| Formula | Space group | System | experiment | Method | Remark | Result |
|---|---|---|---|---|---|---|
| LiNbO2 | P63/mmc | Br substituting for O, 1 in 16 | - | PBEsol | - | computed widest gap near the Fermi level 0.623 eV; computed gap between filled and empty levels 0.000 eV |
| LiAuP2 | C2/m | Zn substituting for Au, 1 in 12 | - | HSE06 | doubtful: it includes the strain energy of another functional's geometry | substitution energy 0.87 eV |
| monoclinic Pb6MgS7(0 0 1) surface | C2/m, monoclinic | 9.1 Å film | - | HSE06 | - | computed smallest direct gap 2.018 eV |
| monoclinic FeRuP4(1 1 0) surface | P2/m, monoclinic | 12.2 Å film | - | LDA | - | work function 5.21 eV |
| orthorhombic Fr2Te3(1 1 0) surface | Cmc2_1, orthorhombic | 20.8 Å film | - | rMS-RPBEl | - | computed smallest direct gap 1.007 eV |
| rhombohedral Rh6Nb7(10-11) surface | R-3m, rhombohedral | 13.3 Å film | - | EV93 | - | density of states within about 0.2 eV of the Fermi level 1.100 states/eV per atom |
| cubic CaF2 | - | point defect Ba_Ca, 25% Ba | undoped CaF2 (Fm-3m): band gap 12.1 eV (bulk) | HSE06 | - | computed widest gap near the Fermi level 8.542 eV; computed gap between filled and empty levels 8.542 eV |
| trigonal Al3GaAs3Sb(11-20) surface | P3m1, trigonal | 6.1 Å film | - | HISS | - | computed band gap 1.50 eV |
| rhombohedral Ni2Co3Fe3 | R-3m, rhombohedral | - | - | r²SCAN | - | density of states within about 0.4 eV of the Fermi level 0.885 states/eV per atom; spin polarisation near the Fermi level -70.13 %; largest spin moment on one atom 2.909 μB |
| rhombohedral Cu2NiBa(11-20) surface | R-3m, rhombohedral | 6.2 Å film | - | HSE06 | - | computed band gap 0.00 eV |
| rhombohedral Pt4Fe(10-11) surface | R-3m, rhombohedral | 9.4 Å film | - | MACE-MPA-0 (machine-learned potential) | - | surface energy 2.01 J/m2 |
| CsRb2IrO4 | I-4m2 | neutral O vacancy, 32-atom cell, from the pure elements | - | vdW-DF-C09 | doubtful: it includes the strain energy of another functional's geometry | defect formation energy 2.41 eV |